[r²SCAN+rVV10] KAgPuBr6 (potassium silver plutonium bromide) (#163): density of states effective mass for electrons = 13 m₀, effective conduction band density of states (300 K) = 1.2e+21 cm⁻³, energy separation to the next conduction band of the same spin = 0.22 eV, effective mass (holes) = 9.1 m₀, hole density-of-states effective mass = 6.6 m₀, NV (300 K) = 4.3e+20 cm⁻³
[r²SCAN+rVV10] CsY2InS4 (cesium yttrium indium sulfide) (#187): density of states effective mass for electrons = 2.8 m₀, effective conduction band density of states (300 K) = 1.2e+20 cm⁻³, energy separation between the two lowest conduction bands = 0.22 eV, effective mass (holes) = 1.0 m₀, hole density-of-states effective mass = 1.3 m₀, NV (300 K) = 3.5e+19 cm⁻³
[r²SCAN+rVV10] K2Cd3Br8 (C2/m): density of states effective mass for electrons = 0.38 m₀, effective conduction band density of states (300 K) = 5.9e+18 cm⁻³, energy separation between the two lowest conduction bands = 0.95 eV, effective mass (holes) = 5.9 m₀, hole density-of-states effective mass = 12 m₀, NV (300 K) = 1e+21 cm⁻³
[r²SCAN+rVV10] C15H11NO2S6 (#2): density of states effective mass for electrons = 9.1 m₀, effective conduction band density of states (300 K) = 6.9e+20 cm⁻³, energy separation between the two lowest conduction bands = 0.00 eV, effective mass (holes) = 6.3 m₀, hole density-of-states effective mass = 6.2 m₀, NV (300 K) = 3.8e+20 cm⁻³
[r²SCAN+rVV10] CsCeCdS3 (cesium cerium cadmium sulfide) (#63): density of states effective mass for electrons = 23 m₀, effective conduction band density of states (300 K) = 2.8e+21 cm⁻³, energy separation to the next conduction band of the same spin = 0.00 eV, hole density-of-states effective mass = 29 m₀, NV (300 K) = 4e+21 cm⁻³, splitting between the top valence band and the next same-spin band = 0.00 eV
[r²SCAN] NaCu(CO3)2 (#148): density of states effective mass for electrons = 15 m₀, effective conduction band density of states (300 K) = 1.5e+21 cm⁻³, energy separation to the next conduction band of the same spin = 0.00 eV, ΔE from CBM to opposite-spin CBM = 4.66 eV, effective mass (holes) = 4.1 m₀, hole density-of-states effective mass = 11 m₀
[r²SCAN+rVV10] K3NbO2S2 (#42): density of states effective mass for electrons = 2.7 m₀, effective conduction band density of states (300 K) = 1.1e+20 cm⁻³, energy separation between the two lowest conduction bands = 0.33 eV, effective mass (holes) = 1.4 m₀, hole density-of-states effective mass = 2.2 m₀, NV (300 K) = 8.3e+19 cm⁻³
[r²SCAN+rVV10] Cs3SbS4·H2O (#14): density of states effective mass for electrons = 0.93 m₀, effective conduction band density of states (300 K) = 2.2e+19 cm⁻³, energy separation between the two lowest conduction bands = 0.21 eV, effective mass (holes) = 16 m₀, hole density-of-states effective mass = 14 m₀, NV (300 K) = 1.3e+21 cm⁻³
[r²SCAN] LuTaO4 (lutetium tantalum oxide) (#14): density of states effective mass for electrons = 5.2 m₀, effective conduction band density of states (300 K) = 3e+20 cm⁻³, energy separation between the two lowest conduction bands = 0.00 eV, effective mass (holes) = 2.5 m₀, hole density-of-states effective mass = 4.0 m₀, NV (300 K) = 2e+20 cm⁻³
[r²SCAN+U] KPbMoF6 (potassium lead molybdenum fluoride) (#163): density of states effective mass for electrons = 2.9 m₀, effective conduction band density of states (300 K) = 1.3e+20 cm⁻³, energy separation to the next conduction band of the same spin = 0.20 eV, ΔE from CBM to opposite-spin CBM = 0.06 eV, effective mass (holes) = 37 m₀, hole density-of-states effective mass = 19 m₀
[r²SCAN] BaCeTcN4 (barium cerium technetium nitride) (#11): density of states effective mass for electrons = 2.7 m₀, effective conduction band density of states (300 K) = 1.1e+20 cm⁻³, energy separation to the next conduction band of the same spin = 0.19 eV, effective mass (holes) = 15 m₀, hole density-of-states effective mass = 10 m₀, NV (300 K) = 8.2e+20 cm⁻³
[r²SCAN+U+rVV10] CuFeI2Cl2 (#5): density of states effective mass for electrons = 8.1 m₀, effective conduction band density of states (300 K) = 5.7e+20 cm⁻³, energy separation to the next conduction band of the same spin = 0.23 eV, effective mass (holes) = 2.7 m₀, hole density-of-states effective mass = 5.4 m₀, NV (300 K) = 3.1e+20 cm⁻³
[r²SCAN+rVV10] Cs2Cd2Se2S (#12): density of states effective mass for electrons = 0.27 m₀, effective conduction band density of states (300 K) = 3.5e+18 cm⁻³, energy separation between the two lowest conduction bands = 1.22 eV, effective mass (holes) = 1.4 m₀, hole density-of-states effective mass = 2.2 m₀, NV (300 K) = 8.4e+19 cm⁻³
[r²SCAN] AgPN2 (#122): density of states effective mass for electrons = 0.48 m₀, effective conduction band density of states (300 K) = 8.3e+18 cm⁻³, energy separation between the two lowest conduction bands = 1.25 eV, effective mass (holes) = 1.6 m₀, hole density-of-states effective mass = 3.9 m₀, NV (300 K) = 1.9e+20 cm⁻³
[r²SCAN+rVV10] C16H12N4S2 (P-1): density of states effective mass for electrons = 2.6 m₀, effective conduction band density of states (300 K) = 1e+20 cm⁻³, energy separation between the two lowest conduction bands = 0.10 eV, effective mass (holes) = 19 m₀, hole density-of-states effective mass = 13 m₀, NV (300 K) = 1.2e+21 cm⁻³
[r²SCAN] Ba2RhNbO6 (P63/mmc): density of states effective mass for electrons = 3.2 m₀, effective conduction band density of states (300 K) = 1.4e+20 cm⁻³, energy separation between the two lowest conduction bands = 0.00 eV, effective mass (holes) = 4.2 m₀, hole density-of-states effective mass = 10 m₀, NV (300 K) = 8.1e+20 cm⁻³
[r²SCAN+rVV10] Fr2PdCl6 (francium palladium chloride) (#225): density of states effective mass for electrons = 2.1 m₀, effective conduction band density of states (300 K) = 7.6e+19 cm⁻³, energy separation between the two lowest conduction bands = 0.48 eV, effective mass (holes) = 3.6 m₀, hole density-of-states effective mass = 12 m₀, NV (300 K) = 1e+21 cm⁻³
[r²SCAN+U] Li4CrNbW2O12 (#1): density of states effective mass for electrons = 3.9 m₀, effective conduction band density of states (300 K) = 1.9e+20 cm⁻³, energy separation to the next conduction band of the same spin = 0.01 eV, effective mass (holes) = 8.5 m₀, hole density-of-states effective mass = 10 m₀, NV (300 K) = 8.1e+20 cm⁻³
[r²SCAN+rVV10] C7H14N4O5S (#1): density of states effective mass for electrons = 4.2 m₀, effective conduction band density of states (300 K) = 2.1e+20 cm⁻³, energy separation between the two lowest conduction bands = 0.36 eV, effective mass (holes) = 14 m₀, hole density-of-states effective mass = 12 m₀, NV (300 K) = 1e+21 cm⁻³
[r²SCAN+rVV10] C9H10AgNO2 (P21): density of states effective mass for electrons = 4.9 m₀, effective conduction band density of states (300 K) = 2.7e+20 cm⁻³, energy separation between the two lowest conduction bands = 0.02 eV, effective mass (holes) = 3.4 m₀, hole density-of-states effective mass = 4.3 m₀, NV (300 K) = 2.2e+20 cm⁻³
[r²SCAN+rVV10] Tl3LaPu2Se6 (thallium lanthanum plutonium selenide) (#12): density of states effective mass for electrons = 12 m₀, effective conduction band density of states (300 K) = 1e+21 cm⁻³, energy separation to the next conduction band of the same spin = 0.01 eV, effective mass (holes) = 23 m₀, hole density-of-states effective mass = 7.7 m₀, NV (300 K) = 5.3e+20 cm⁻³
[r²SCAN+rVV10] Ba2InAsTe5 (Cmc21): density of states effective mass for electrons = 1.3 m₀, effective conduction band density of states (300 K) = 3.9e+19 cm⁻³, energy separation between the two lowest conduction bands = 0.00 eV, effective mass (holes) = 0.59 m₀, hole density-of-states effective mass = 1.8 m₀, NV (300 K) = 6e+19 cm⁻³
[r²SCAN+rVV10] FrPdH (Cmcm): density of states effective mass for electrons = 1.2 m₀, effective conduction band density of states (300 K) = 3.1e+19 cm⁻³, energy separation between the two lowest conduction bands = 1.59 eV, effective mass (holes) = 1.8 m₀, hole density-of-states effective mass = 13 m₀, NV (300 K) = 1.2e+21 cm⁻³
[r²SCAN+rVV10] YSe2 (Immm): density of states effective mass for electrons = 2.0 m₀, effective conduction band density of states (300 K) = 7.4e+19 cm⁻³, energy separation between the two lowest conduction bands = 1.01 eV, effective mass (holes) = 0.44 m₀, hole density-of-states effective mass = 0.62 m₀, NV (300 K) = 1.2e+19 cm⁻³
[r²SCAN+rVV10] C2H18N8O8P2 (#2): density of states effective mass for electrons = 0.81 m₀, effective conduction band density of states (300 K) = 1.8e+19 cm⁻³, energy separation between the two lowest conduction bands = 0.31 eV, effective mass (holes) = 3.4 m₀, hole density-of-states effective mass = 4.5 m₀, NV (300 K) = 2.4e+20 cm⁻³
[r²SCAN+rVV10] Fr3AuCl2 (Immm): density of states effective mass for electrons = 1.3 m₀, effective conduction band density of states (300 K) = 3.9e+19 cm⁻³, energy separation between the two lowest conduction bands = 0.12 eV, effective mass (holes) = 1.0 m₀, hole density-of-states effective mass = 3.0 m₀, NV (300 K) = 1.3e+20 cm⁻³
[r²SCAN+rVV10] KTl4Cl5 (potassium thallium chloride) (#71): density of states effective mass for electrons = 0.92 m₀, effective conduction band density of states (300 K) = 2.2e+19 cm⁻³, energy separation between the two lowest conduction bands = 0.20 eV, effective mass (holes) = 0.81 m₀, hole density-of-states effective mass = 1.5 m₀, NV (300 K) = 4.7e+19 cm⁻³
[r²SCAN] Ra2AcSbO6 (#148): density of states effective mass for electrons = 0.32 m₀, effective conduction band density of states (300 K) = 4.6e+18 cm⁻³, energy separation between the two lowest conduction bands = 1.22 eV, effective mass (holes) = 5.5 m₀, hole density-of-states effective mass = 20 m₀, NV (300 K) = 2.3e+21 cm⁻³
[r²SCAN] Na3LaEr2S6 (sodium lanthanum erbium sulfide) (#12): density of states effective mass for electrons = 1.4 m₀, effective conduction band density of states (300 K) = 4.2e+19 cm⁻³, energy separation between the two lowest conduction bands = 0.34 eV, effective mass (holes) = 1.5 m₀, hole density-of-states effective mass = 3.9 m₀, NV (300 K) = 1.9e+20 cm⁻³
[r²SCAN] Ca2Ge3O8 (#12): density of states effective mass for electrons = 0.40 m₀, effective conduction band density of states (300 K) = 6.3e+18 cm⁻³, energy separation between the two lowest conduction bands = 2.88 eV, effective mass (holes) = 4.2 m₀, hole density-of-states effective mass = 9.6 m₀, NV (300 K) = 7.5e+20 cm⁻³
[r²SCAN+rVV10] TeS2 (#166): density of states effective mass for electrons = 0.22 m₀, effective conduction band density of states (300 K) = 2.6e+18 cm⁻³, energy separation between the two lowest conduction bands = 0.97 eV, effective mass (holes) = 0.65 m₀, hole density-of-states effective mass = 4.1 m₀, NV (300 K) = 2.1e+20 cm⁻³
[r²SCAN] PbNpBO6 (#5): density of states effective mass for electrons = 31 m₀, effective conduction band density of states (300 K) = 4.2e+21 cm⁻³, energy separation between the two lowest conduction bands = 0.19 eV, effective mass (holes) = 1.0 m₀, hole density-of-states effective mass = 1.5 m₀, NV (300 K) = 4.5e+19 cm⁻³